Simulation summary

[DFT (PBEsol)] cobalt (Co) [Fm-3m], [011] step on the (100) surface, stepped (11 -1 1) face without reconstruction, monolayer steps, 13.5 Å terrace width, 7-coordinate Co atom counting bonds up to 2.94 Å: outward displacement from the bulk site (normal to the vicinal surface) = -0.12 Å, mean change in its bond lengths from the bulk = -2.1 %, centre of its occupied d states (relative to the Fermi level) = -2.05 eV, atomic magnetic moment = 1.82 μB
[DFT (r2SCAN)] hafnium disilicide (HfSi2) [Cmcm], (100)-oriented surface, C49-type (c < a < b setting), 16.5 Å-thick slab, p(1×1) relaxation, cleavage splitting one atomic layer between both surfaces, terminations of 1 Hf + 1 Si and 1 Hf + 3 Si per cell, on the 1 Hf + 3 Si termination, Si at 0.95 Å depth below the topmost atom (remark: r2SCAN probably overstates the clean faces' magnetism): outward displacement from the bulk site = -0.05 Å, lateral displacement from the bulk site = 0.04 Å, Bader charge = -0.65 e, shortest Si-Si distance = 2.362 Å, atomic magnetic moment = 0.00 μB
[DFT (r2SCAN)] silicon carbide (SiC) [F-43m], (100)-oriented surface, 19.6 Å slab cleaved between layers 1.09 Å apart to expose Si and C on opposite faces, positions optimized in the 1×1 cell, silicon lying 2.19 Å below the highest atom of the silicon face (remark: may depend on the slab's thickness): outward displacement from the bulk site = 0.00 Å, lateral displacement from the bulk site = 0.00 Å, Bader charge = 2.75 e, shortest Si-C distance = 1.883 Å
[DFT (PBEsol)] ruthenium aluminide (RuAl) [Pm-3m], kink in the [1-11]-oriented step on the (110) surface, no reconstruction, vicinal (10 7 -2) cell with kinks every 12.0 Å along the step and 8.9 Å terraces, kink holding 0.5 more Al atoms than bulk plus terraces, Al with coordination number 8 at a 3.09 Å cutoff: outward displacement from the bulk site (normal to the vicinal surface) = -0.09 Å, mean change in its bond lengths from the bulk = -1.8 %
[DFT (PBEsol)] tungsten (W) [Im-3m], [01-1] step (for a miscut toward (111)) on the (211) surface, unreconstructed monolayer-high step modeled by a (855) vicinal slab with 11.8 Å terraces, site-averaged over W having 12 neighbors within a radius of 3.28 Å: outward displacement from the bulk site (normal to the vicinal surface) = 0.01 Å, mean change in its bond lengths from the bulk = -1.0 %, centre of its occupied d states (relative to the Fermi level) = -2.73 eV
[DFT (r2SCAN)] dititanium nitride (Ti2N) [P4_2/mnm], (001)-oriented surface, anti-rutile-type structure, 18.1 Å slab, relaxed in the 1×1 cell, cut between atomic planes 1.51 Å apart, with Ti and N outermost on both sides, for the outermost N atom (remark: r2SCAN probably overstates the clean faces' magnetism): outward displacement from the bulk site = -0.04 Å, lateral displacement from the bulk site = 0.00 Å, Bader charge = -1.70 e, shortest N-Ti distance = 1.926 Å, atomic magnetic moment = 0.00 μB
[DFT (r2SCAN)] ruthenium (Ru) [Fm-3m], (311)-oriented surface, outermost Ru atom of a relaxed 1×1 slab, thickness 16.0 Å, interlayer spacing 1.14 Å at the cleavage plane (remark: r2SCAN probably overstates the clean faces' magnetism): outward displacement from the bulk site = -0.16 Å, lateral displacement from the bulk site = 0.02 Å, Bader charge = -0.07 e, shortest Ru-Ru distance = 2.54 Å
[DFT (PBEsol)] tantalum (Ta) [Im-3m], kink in the [1-11]-oriented step on the (110) surface, vicinal model: unreconstructed (15 10 -3), interkink distance = 10.4 Å, terrace width = 9.1 Å, Ta site average for coordination 8 within 3.41 Å: outward displacement from the bulk site (normal to the vicinal surface) = -0.21 Å, mean change in its bond lengths from the bulk = -3.1 %, centre of its occupied d states (relative to the Fermi level) = -1.56 eV
[DFT (r2SCAN)] zirconium diboride (ZrB2) [P6/mmm], (11-20)-oriented surface, AlB2-type structure, 15.8 Å slab relaxed in a 1×1 surface cell, cleaved between planes 1.58 Å apart, mixed Zr/B termination on both faces, for the Zr atom 1.63 Å below the topmost atom: outward displacement from the bulk site = 0.03 Å, lateral displacement from the bulk site = 0.00 Å, Bader charge = 1.65 e, shortest Zr-B distance = 2.457 Å
[DFT (r2SCAN)] Zr [P63/mmc], (10-10) surface, 16.9 Å slab, relaxed in the 1×1 cell, cut between atomic planes 1.87 Å apart, for the Zr atom 0.88 Å below the outermost atom (remark: r2SCAN probably overstates the clean faces' magnetism): outward displacement from the bulk site = -0.06 Å, lateral displacement from the bulk site = 0.00 Å, shortest Zr-Zr distance = 3.152 Å, atomic magnetic moment = 0.12 μB
[DFT (r2SCAN)] iridium monosilicide (IrSi) [Pnma], (001)-oriented surface, MnP-type structure (b < a < c), 18.8 Å slab relaxed in a 1×1 cell, cleaved between atomic planes 0.79 Å apart, Si-terminated on both sides, outermost Si atom (remark: r2SCAN probably overstates the clean faces' magnetism): outward displacement from the bulk site = -0.20 Å, lateral displacement from the bulk site = 0.20 Å, Bader charge = 1.00 e, shortest Si-Ir distance = 2.394 Å
[DFT (r2SCAN)] nickel germanide (NiGe) [Pnma], (001)-oriented surface, MnP-type structure (b < a < c), 17.4 Å slab relaxed in a 1×1 cell, cleaved between atomic planes 1.00 Å apart, Ge-terminated on both sides, Ni atom 1.25 Å below the outermost atom: outward displacement from the bulk site = 0.00 Å, lateral displacement from the bulk site = 0.01 Å, Bader charge = -0.18 e, shortest Ni-Ge distance = 2.312 Å
[DFT (PBEsol)] iron platinum (FePt) [P4/mmm], (001)-oriented surface, L1₀ ordered, 18.6 Å slab, 1×1 in-plane cell, relaxed, split between planes 1.86 Å apart, Fe outermost on one side and Pt on the other, first-layer Fe atom on the Fe side: outward displacement from the bulk site = -0.04 Å, lateral displacement from the bulk site = 0.00 Å, Bader charge = 0.35 e, shortest Fe-Pt distance = 2.623 Å, atomic magnetic moment = 2.95 μB
[DFT (r2SCAN)] platinum cobalt oxide (PtCoO2) [R-3m], (0001)-oriented surface, delafossite structure, 17.8 Å slab, relaxed in the 1×1 cell, cut between atomic planes 2.00 Å apart, with O outermost on one side and Pt on the other, on the side cut with Pt outermost, for the outermost Pt atom (remark: r2SCAN probably overstates the clean faces' magnetism): outward displacement from the bulk site = 0.14 Å, lateral displacement from the bulk site = 0.01 Å, Bader charge = 0.19 e, shortest Pt-O distance = 2.141 Å, atomic magnetic moment = 0.95 μB
[DFT (r2SCAN)] gallium arsenide (GaAs) [F-43m], (111)-oriented surface, slab thickness 19.6 Å, surface cell 1×1, ions relaxed, plane spacing d = 2.46 Å at the cut, as-cut terminations Ga and As, As side, Ga atom at depth 0.75 Å (outermost atom at 0) (remark: may depend on the slab's thickness): outward displacement from the bulk site = 0.05 Å, lateral displacement from the bulk site = 0.00 Å, Bader charge = 0.71 e, shortest Ga-As distance = 2.434 Å, atomic magnetic moment = 0.00 μB
[DFT (r2SCAN)] titanium disilicide (TiSi2) [P6_222], (01-12)-oriented surface, C40 structure, 15.3 Å slab, relaxed in the 1×1 cell, cut between atomic planes 0.44 Å apart, with 1 Si per cell outermost on one side and 2 Si per cell on the other, on the side cut with 1 Si per cell outermost, for the Si atom 1.12 Å below the outermost atom (remark: r2SCAN probably overstates the clean faces' magnetism): outward displacement from the bulk site = 0.32 Å, lateral displacement from the bulk site = 0.69 Å, Bader charge = -0.72 e, shortest Si-Si distance = 2.373 Å